## Sb2AsSe2 in C2/m, Sn substituting for Sb (3-fold site), 1 in 12
r2SCAN+rVV10 results
calculated gap between filled and empty levels: 0.000 eV

## Na2CaPbCl6 in R3, no. 146, Se dopant on a Cl site (Se_Cl) (site 2 of 2), 1 in 18
DD-r2SCANH results
calculated gap between filled and empty levels: 3.530 eV
net spin moment of the cell: 1 μB
largest spin moment on one atom: 0.544 μB

## InGaAsSb in Cm, Te substituting for Sb (next to 2 Ga and 2 In), 16.7% Te
DFT-HSE06 results
calculated gap between filled and empty levels: 0.000 eV

## Rb2CdNiF6 in Fm-3m, no. 225, neutral vacant F site (Va_F), 30-atom cell
DFT-PBEsol results
remark: not the ground state
calculated gap between filled and empty levels: 0.125 eV

## YTlGeBr6 in P312, no. 149, neutral Tl interstitial (Tl_i), 27-atom cell
LAK results
remark: doubtful
calculated gap between filled and empty levels: 0.500 eV

## Cd4HgSe2Te3 in Cm, no. 8, Bi dopant on a Te site (Bi_Te) (site 2 of 3), 1 in 9
CAM-B3LYP results
remark: doubtful
calculated gap between filled and empty levels: 0.000 eV
net spin moment of the cell: 0.000 μB
largest spin moment on one atom: 0.000 μB

## CuCo2As2O8 in P-1, no. 2, P dopant on an As site (P_As), 1 in 8
DFT-HSE06 results
calculated gap between filled and empty levels: 2.826 eV
net spin moment of the cell: 28 μB
largest spin moment on one atom: 2.676 μB

## TiSn3SSe7 in Pm, no. 6, As dopant on a Se site (As_Se) (site 3 of 7), 1 in 14
r2SCAN+D3(BJ)-ATM results
calculated gap between filled and empty levels: 0.000 eV

## In12Ga12PN19As4 in P3m1, no. 156
DFT-HSE06 results
calculated gap between filled and empty levels: 0.000 eV

## YSc2Al3N6 in P-3m1, no. 164, neutral vacant Sc site (Va_Sc), 48-atom cell
optB88-vdW results
remark: doubtful: the moment doesn't fit the electron count, so bands are partly filled on this k-mesh
calculated gap between filled and empty levels: 0.000 eV

## Hg2ZnSTe2 in Cm, Se substituting for Te (site 2 of 4), 1 in 12
r2SCAN+rVV10 results
calculated gap between filled and empty levels: 0.000 eV

## Ca2MnTaO6 in P21/m
r2SCAN50 results
calculated gap between filled and empty levels: 5.694 eV
largest spin moment on one atom: 3.855 μB

## stannite Cu2CdGeSe4 in I-42m, Sb substituting for Cd, 1 in 5
r2SCAN0 results
calculated gap between filled and empty levels: 1.650 eV
net spin moment of the cell: 1 μB
largest spin moment on one atom: 0.335 μB

## H4Pb2CuO4Cl2 in P4mm, no. 99, Se dopant on a Cl site (Se_Cl) (1-fold site), 1 in 4
MN15 results
calculated gap between filled and empty levels: 2.686 eV
net spin moment of the cell: 3 μB
largest spin moment on one atom: 0.739 μB

## Cu3AsS4 in Pmn21, Mo substituting for As, 1 in 4
DFT (LDA) results
calculated gap between filled and empty levels: 0.000 eV

## InGaAl2N4 in I-42m, no. 121, neutral vacant In site (Va_In), 40-atom cell
HISS results
calculated gap between filled and empty levels: 1.043 eV
net spin moment of the cell: 3 μB
largest spin moment on one atom: 0.585 μB

## ST12 germanium, Ta substitutional (Ta_Ge) (site 2 of 2), 8.33% Ta
vdW-DF2 results
calculated gap between filled and empty levels: 0.000 eV

## pyrochlore lanthanum stannate, Ge dopant on an O site (Ge_O) (next to 2 Sn), 1 in 28
DD-RSH-CAM results
calculated gap between filled and empty levels: 2.441 eV

## K2WO3S in C2/m, neutral O vacancy (2-fold site), 28-atom cell
DFT-PBEsol results
calculated gap between filled and empty levels: 1.421 eV

## Si7GeSn6 in Imm2, no. 44, Mg dopant on a Sn site (Mg_Sn) (site 6 of 6), 1 in 12
DFT-HSE06 results
calculated gap between filled and empty levels: 0.000 eV

## CsSiTe3 in Cc, I substituting for Te (site 2 of 6), 1 in 24
PBEsol+D3 results
calculated gap between filled and empty levels: 0.206 eV

## In3Ga3P4As2 in P1, no. 1, Sn dopant on an As site (Sn_As) (site 1 of 2), 1 in 6
DFT-r2SCAN results
calculated gap between filled and empty levels: 0.000 eV

## CsTlZn2Sb2 in P-3m1, no. 164, neutral Zn-on-Sb antisite defect (Zn_Sb), 24-atom cell
DD-r2SCANH results
remark: doubtful: the moment doesn't fit the electron count, so bands are partly filled on this k-mesh
calculated gap between filled and empty levels: 0.000 eV
net spin moment of the cell: 0.500 μB
largest spin moment on one atom: 0.040 μB

## Mg2Zn6S2Te5I in Cm, no. 8, far pair
DFT-HSE06 results
calculated gap between filled and empty levels: 1.752 eV

## Ba2CdSe2F2 in P-4m2, no. 115, neutral vacant Ba site (Va_Ba), 28-atom cell
DD-r2SCANH results
calculated gap between filled and empty levels: 0.000 eV

## Al5P4Sb in Cm, no. 8, neutral P interstitial (P_i), 30-atom cell
DFT-r2SCAN results
calculated gap between filled and empty levels: 0.000 eV

## stannite Cu2HgSiTe4 in I-42m, no. 121, Ir dopant on a Cu site (Ir_Cu), 1 in 8
TPSSh results
calculated gap between filled and empty levels: 0.000 eV

## Ti4AlN3 MAX phase, B dopant on a N site (B_N) (site 2 of 2), 4.17% B
DFT-HSE06 results
calculated gap between filled and empty levels: 0.000 eV

## MgCd7Se6Te2 in C2, no. 5, neutral Li interstitial defect (Li_i), 32-atom cell
DFT-HSE06 results
calculated gap between filled and empty levels: 0.000 eV

## In8P5As3 in P3m1, no. 156, neutral vacant As site (Va_As) (site 2 of 3), 48-atom cell
DFT-r2SCAN results
calculated gap between filled and empty levels: 0.000 eV

## chalcopyrite cadmium germanium arsenide, Li dopant on a Cd site (Li_Cd), 1 in 8
WC results
calculated gap between filled and empty levels: 0.000 eV

## Pb3SnSSe3 in Pmm2, no. 25, neutral vacant Pb site (Va_Pb) (site 1 of 3), 32-atom cell
DFT-HSE06 results
calculated gap between filled and empty levels: 0.000 eV